DFT results

Calculations on the removal of one fluorine atom from an isolated CF₂BrCF₂Br molecule to leave CF₂BrCFBr (parent molecule: 1,2-dibromotetrafluoroethane) with PBE0-D3(BJ)//ωB97X-D3(BJ) (remark: not checked against measurements) yield a D_0 of 4.70 eV.

With r2SCAN-D4//ωB97X-D3(BJ), we obtain for the gas-phase dissociation ZrFCl2 → ZrFCl + Cl (remark: not checked against measurements) a D_0 of 5.36 eV.

With CCSD(T)//ωB97X-D3(BJ), we obtain for the gas-phase dissociation YS → Y + S (remark: not checked against measurements; an atom's spin-orbit lowering may be too small) a D_0 of 5.26 eV.

With CCSD(T)//ωB97X-D3(BJ), we obtain for the gas-phase dissociation AlH(NEtMe2) → AlH + NEtMe2 (remark: not checked against measurements) a D_0 of 0.76 eV.

With ωB97M-V//ωB97X-D3(BJ), we obtain for the removal of one fluorine atom from an isolated (COF)₂ molecule to leave OCFCO (parent molecule: oxalyl fluoride) (remark: not checked against measurements) a D_0 of 4.97 eV.

With r2SCAN-D4//ωB97X-D3(BJ), we obtain for the gas-phase diatomic NbCl dissociating to Nb + Cl (remark: not checked against measurements) a D_0 of 4.51 eV.

With r2SCAN-D4//ωB97X-D3(BJ), we obtain for the removal of one fluorine atom from an isolated WFCl₂ molecule to leave WCl₂ (remark: not checked against measurements; a ground state's spin is unsure) a D_0 of 5.81 eV.

With ωB97M-V//ωB97X-D3(BJ), we obtain for the gas-phase dissociation AuMe(CO) → Au(CO) + CH3 (remark: not checked against measurements) a D_0 of 3.49 eV.

With CCSD(T)//ωB97X-D3(BJ), we obtain for the gas-phase dissociation GaH2(NEt2) → GaH(NEt2) + H (remark: not checked against measurements) a D_0 of 3.50 eV.

Calculations on the gas-phase dissociation AsMe2Ph → AsMePh + CH3 with ωB97M-V//ωB97X-D3(BJ) (remark: not checked against measurements) yield a D_0 of 2.66 eV.

With r2SCAN-D4//ωB97X-D3(BJ), we obtain for the removal of one chlorine atom from an isolated AlCl(PH₃) molecule to leave Al(PH₃) (remark: not checked against measurements) a D_0 of 4.82 eV.

Calculations on the removal of one oxygen atom from an isolated TaO₂ molecule to leave TaO with r2SCAN-D4//ωB97X-D3(BJ) (remark: not checked against measurements) yield a D_0 of 7.11 eV.

With B2GP-PLYP-D3(BJ)//ωB97X-D3(BJ), we obtain for the removal of one iodine atom from an isolated C₂H₅I molecule to leave C₂H₅ (parent molecule: iodoethane) (remark: not checked against measurements) a D_0 of 2.28 eV.

Calculations on the gas-phase dissociation SiMe3(SMe) → SiMe3 + SMe with ωB97M-V//ωB97X-D3(BJ) (remark: not checked against measurements) yield a D_0 of 3.92 eV.

With r2SCAN-D4//ωB97X-D3(BJ), we obtain for the gas-phase dissociation SnCl3(NEt2) → SnCl2(NEt2) + Cl (remark: not checked against measurements) a D_0 of 3.14 eV.

Calculations on the gas-phase dissociation Si(OMe)2 → Si(OMe) + OCH3 with B2GP-PLYP-D3(BJ)//ωB97X-D3(BJ) (remark: not checked against measurements) yield a D_0 of 4.77 eV.

With B2GP-PLYP-D3(BJ)//ωB97X-D3(BJ), we obtain for the removal of one chlorine atom from an isolated InCl₃(PH₃) molecule to leave InCl₂(PH₃) (remark: not checked against measurements) a D_0 of 3.89 eV.

Calculations on the removal of one hydrogen atom from an isolated CH₃F molecule to leave CH₂F with PBE0-D3(BJ)//ωB97X-D3(BJ) (remark: not checked against measurements) yield a D_0 of 4.12 eV.

With r2SCAN-D4//ωB97X-D3(BJ), we obtain for the removal of one sulfur atom from an isolated WSCl₃ molecule to leave WCl₃ (remark: not checked against measurements) a D_0 of 5.17 eV.

Calculations on the removal of one chlorine atom from an isolated MoCl₂(CO)₃ molecule to leave MoCl(CO)₃ with B2GP-PLYP-D3(BJ)//ωB97X-D3(BJ) (remark: not checked against measurements; a ground state's spin is unsure) yield a D_0 of 3.05 eV.

Calculations on the gas-phase dissociation Rh(NH2)(chd) → Rh(NH2) + chd (chd: 1,3-cyclohexadiene) with ωB97M-V//ωB97X-D3(BJ) (remark: not checked against measurements) yield a D_0 of 2.66 eV.

With B2GP-PLYP-D3(BJ)//ωB97X-D3(BJ), we obtain for the gas-phase dissociation BMe(NH2)2 → BMe(NH2) + NH2 (remark: not checked against measurements) a D_0 of 5.39 eV.

With PBE0-D3(BJ)//ωB97X-D3(BJ), we obtain for the Rh(C₂H₄) + CO dissociation channel of the isolated Rh(C₂H₄)(CO) molecule (remark: not checked against measurements) a D_0 of 1.87 eV.

With CCSD(T)//ωB97X-D3(BJ), we obtain for the removal of one sulfur atom from an isolated MoSF molecule to leave MoF (remark: not checked against measurements; some of this molecule's thresholds have a large triples correction) a D_0 of 4.67 eV.